Computed values

amorphous indium gallium zinc oxide with an atomic ratio of In:Ga:Zn = 4:1:1, H atom (neighbours Zn at 1.64 Å (which has 3 O), In at 1.95 Å (5 O); nearest O at 2.35 and 2.77 Å) at an O vacancy holding one H (charge -1; as H on metal; the missing O was bonded to 3 In and 1 Zn; nearest metals Ga at 1.7 Å, In at 1.7 Å, In at 2.5 Å, In at 2.9 Å and Zn at 3.2 Å) by r²SCAN (remark: such values missed their lab check, which had only other elements; a learned potential made the glass; metals trap two of the electrons, and in HSE06 such forms are almost never as stable as charge +1) -> ²H quadrupole coupling C_Q (eQV_zz/h) 0.068 MHz, asymmetry parameter of the nuclear quadrupole interaction 0.18
a-InGaZnO₄ (low density, 5.24 g/cc), H atom (neighbours In at 1.80 Å (which has 4 O), In at 2.22 Å (5 O); nearest O at 2.63 and 2.67 Å) at an O vacancy holding one H (charge +1; as H on metal; the missing O was bonded to 2 In and 2 Zn; nearest metals In at 2.0 Å, Zn at 2.2 Å, In at 2.2 Å, Zn at 2.3 Å and Ga at 3.4 Å) by HSE06 on r2SCAN geometries (remark: such values missed their lab check, which had only other elements; a learned potential made the glass) -> ²H quadrupole coupling C_Q (eQV_zz/h) 0.048 MHz, asymmetry parameter of the nuclear quadrupole interaction 0.26
amorphous gallium-zinc oxide (1:5 Ga:Zn), H atom (of a hydroxyl; nearest O at 1.003 and 1.71 Å; its O has Zn at 1.94 Å (which has 4 O), Zn at 2.05 Å (4 O), Zn at 2.07 Å (4 O)) at interstitial H (charge +1; as a hydroxyl; nearest metals Zn at 2.4 Å, Zn at 2.4 Å, Zn at 2.6 Å, Zn at 2.8 Å and Zn at 2.8 Å) by LAK on r2SCAN geometries (remark: such values missed their lab check, which had only other elements; a learned potential made the glass; includes a lasting rearrangement of the glass) -> ²H quadrupole coupling C_Q (eQV_zz/h) 0.186 MHz, asymmetry parameter of the nuclear quadrupole interaction 0.06
amorphous indium gallium zinc oxide with an atomic ratio of In:Ga:Zn = 2:2:1, H atom (neighbours In at 1.75 Å (which has 4 O); nearest O at 2.45 and 2.70 Å) at interstitial H (charge -1; as H on metal; nearest metals In at 1.7 Å, Ga at 2.5 Å, Ga at 2.6 Å, Zn at 3.2 Å and Ga at 3.3 Å) by LAK on r2SCAN geometries (remark: such values missed their lab check, which had only other elements; a learned potential made the glass; usually not the lowest form at this charge; includes a lasting rearrangement of the glass) -> ²H quadrupole coupling C_Q (eQV_zz/h) 0.064 MHz, asymmetry parameter of the nuclear quadrupole interaction 0.10
amorphous indium gallium zinc oxide with an atomic ratio of In:Ga:Zn = 5:1:3, H atom (of a hydroxyl; nearest O at 0.978 and 2.00 Å; its O has In at 2.18 Å (which has 6 O), Zn at 2.20 Å (6 O), In at 2.25 Å (6 O)) at interstitial H (charge +1; as a hydroxyl; nearest metals In at 2.6 Å, Zn at 2.6 Å, In at 2.6 Å, In at 2.6 Å and In at 2.7 Å) by HSE06 on r2SCAN geometries (remark: such values missed their lab check, which had only other elements; a learned potential made the glass) -> ²H quadrupole coupling C_Q (eQV_zz/h) 0.255 MHz, asymmetry parameter of the nuclear quadrupole interaction 0.04
amorphous indium gallium zinc oxide with an atomic ratio of In:Ga:Zn = 2:1:2, H atom (neighbours Zn at 1.62 Å (which has 3 O), In at 2.06 Å (4 O); nearest O at 2.48 and 2.49 Å) at interstitial H (charge -1; as H on metal; nearest metals Zn at 1.6 Å, In at 2.1 Å, Zn at 2.5 Å, Ga at 2.5 Å and Zn at 3.2 Å) by r²SCAN (remark: such values missed their lab check, which had only other elements; a learned potential made the glass; usually not the lowest form at this charge; includes a lasting rearrangement of the glass) -> ²H quadrupole coupling C_Q (eQV_zz/h) 0.061 MHz, asymmetry parameter of the nuclear quadrupole interaction 0.29
Ga₂O₃ in the amorphous state, H atom (neighbours Ga at 1.64 Å (which has 4 O), Ga at 1.65 Å (4 O); nearest O at 2.19 and 2.21 Å) at interstitial H (charge -1; as H on metal; nearest metals Ga at 1.6 Å, Ga at 1.7 Å, Ga at 2.5 Å, Ga at 2.6 Å and Ga at 3.2 Å) by HSE06 on r2SCAN geometries (remark: such values missed their lab check, which had only other elements; a learned potential made the glass; usually not the lowest form at this charge) -> ²H quadrupole coupling C_Q (eQV_zz/h) 0.109 MHz, asymmetry parameter of the nuclear quadrupole interaction 0.06
amorphous indium-zinc oxide (1:3 In:Zn), H atom (neighbours Zn at 1.63 Å (which has 4 O), Zn at 1.80 Å (3 O), Zn at 1.83 Å (4 O); nearest O at 2.44 and 2.47 Å) at interstitial H (charge -1; as H on metal; nearest metals Zn at 1.6 Å, Zn at 1.8 Å, Zn at 1.8 Å, Zn at 2.5 Å and Zn at 3.3 Å) by r²SCAN (remark: such values missed their lab check, which had only other elements; a learned potential made the glass; usually not the lowest form at this charge) -> ²H quadrupole coupling C_Q (eQV_zz/h) -0.048 MHz, asymmetry parameter of the nuclear quadrupole interaction 0.35
amorphous indium gallium zinc oxide with an atomic ratio of In:Ga:Zn = 1:4:1, H atom (neighbours Ga at 1.56 Å (which has 3 O); nearest O at 2.40 and 2.61 Å) at interstitial H (charge -1; as H on metal; nearest metals Ga at 1.6 Å, Ga at 2.5 Å, In at 2.7 Å, Ga at 2.9 Å and Ga at 3.4 Å) by HSE06 on r2SCAN geometries (remark: such values missed their lab check, which had only other elements; a learned potential made the glass; usually not the lowest form at this charge) -> ²H quadrupole coupling C_Q (eQV_zz/h) 0.081 MHz, asymmetry parameter of the nuclear quadrupole interaction 0.07
amorphous In-Ga oxide (In:Ga = 1:2), H atom (of a hydroxyl; nearest O at 0.995 and 1.59 Å; its O has Ga at 1.89 Å (which has 5 O), In at 2.22 Å (6 O)) at interstitial H (charge +1; as a hydroxyl; nearest metals Ga at 2.4 Å, Ga at 2.5 Å, In at 2.6 Å, In at 2.9 Å and In at 3.1 Å) by HSE06 on r2SCAN geometries (remark: such values missed their lab check, which had only other elements; a learned potential made the glass) -> ²H quadrupole coupling C_Q (eQV_zz/h) 0.198 MHz, asymmetry parameter of the nuclear quadrupole interaction 0.10
amorphous indium gallium zinc oxide with an atomic ratio of In:Ga:Zn = 2:1:1, H atom (neighbours Zn at 1.67 Å (which has 3 O), In at 1.96 Å (5 O); nearest O at 2.43 and 2.52 Å) at interstitial H (charge -1; as H on metal; nearest metals Zn at 1.7 Å, In at 2.0 Å, Ga at 2.7 Å, In at 3.2 Å and In at 3.3 Å) by r²SCAN (remark: such values missed their lab check, which had only other elements; a learned potential made the glass; usually not the lowest form at this charge) -> ²H quadrupole coupling C_Q (eQV_zz/h) 0.041 MHz, asymmetry parameter of the nuclear quadrupole interaction 0.68
amorphous indium-gallium oxide (3:1 In:Ga), H atom (neighbours Ga at 1.54 Å (which has 3 O), In at 1.94 Å (5 O); nearest O at 2.50 and 2.62 Å; H at 2.02 Å) at an O vacancy holding two H (charge 0; as two H on metals; the missing O was bonded to 1 In and 2 Ga; nearest metals Ga at 1.9 Å, Ga at 2.0 Å, In at 2.3 Å, In at 3.2 Å and Ga at 3.2 Å) by HSE06 on r2SCAN geometries (remark: such values missed their lab check, which had only other elements; a learned potential made the glass) -> ²H quadrupole coupling C_Q (eQV_zz/h) 0.108 MHz, asymmetry parameter of the nuclear quadrupole interaction 0.08
amorphous In-Ga-Zn oxide (In:Ga:Zn = 5:1:6), H atom (neighbours In at 2.01 Å (which has 5 O), In at 2.02 Å (5 O); nearest O at 2.58 and 2.76 Å) at an O vacancy holding two H (charge 0; as two H on metals; the missing O was bonded to 3 In; nearest metals In at 2.0 Å, In at 2.4 Å, In at 2.5 Å, In at 2.6 Å and In at 3.1 Å) by HSE06 on r2SCAN geometries (remark: such values missed their lab check, which had only other elements; a learned potential made the glass; includes a lasting rearrangement of the glass) -> ²H quadrupole coupling C_Q (eQV_zz/h) 0.042 MHz, asymmetry parameter of the nuclear quadrupole interaction 0.21
amorphous indium gallium zinc oxide with an atomic ratio of In:Ga:Zn = 1:3:2, H atom (neighbours Ga at 1.56 Å (which has 4 O); nearest O at 2.57 and 2.69 Å; H at 2.27 Å) at an O vacancy holding two H (charge 0; as two H on metals; the missing O was bonded to 2 Ga and 1 Zn; nearest metals Ga at 1.9 Å, Ga at 2.0 Å, Zn at 2.2 Å, Ga at 3.1 Å and Ga at 3.2 Å) by r²SCAN (remark: such values missed their lab check, which had only other elements; a learned potential made the glass) -> ²H quadrupole coupling C_Q (eQV_zz/h) 0.075 MHz, asymmetry parameter of the nuclear quadrupole interaction 0.15
amorphous indium gallium zinc oxide with an atomic ratio of In:Ga:Zn = 1:1:2, H atom (neighbours Zn at 1.69 Å (which has 3 O), In at 1.80 Å (4 O); nearest O at 2.59 and 2.70 Å) at an O vacancy holding two H (charge 0; as two H on metals; the missing O was bonded to 3 In and 1 Zn; nearest metals In at 2.1 Å, Zn at 2.3 Å, In at 2.5 Å, In at 2.6 Å and Zn at 3.4 Å) by r²SCAN (remark: such values missed their lab check, which had only other elements; a learned potential made the glass; includes a lasting rearrangement of the glass) -> ²H quadrupole coupling C_Q (eQV_zz/h) 0.061 MHz, asymmetry parameter of the nuclear quadrupole interaction 0.48
amorphous indium gallium zinc oxide with an atomic ratio of In:Ga:Zn = 2:1:3, H atom (neighbours Zn at 1.76 Å (which has 3 O), In at 1.79 Å (4 O); nearest O at 2.65 and 2.90 Å) at an O vacancy holding one H (charge -1; as H on metal; the missing O was bonded to 2 In and 2 Zn; nearest metals Zn at 1.9 Å, In at 1.9 Å, Zn at 2.3 Å, In at 2.6 Å and Zn at 3.7 Å) by LAK on r2SCAN geometries (remark: such values missed their lab check, which had only other elements; a learned potential made the glass; it may ionize in a larger cell; metals trap two of the electrons, and in HSE06 such forms are almost never as stable as charge +1) -> ²H quadrupole coupling C_Q (eQV_zz/h) 0.066 MHz, asymmetry parameter of the nuclear quadrupole interaction 0.26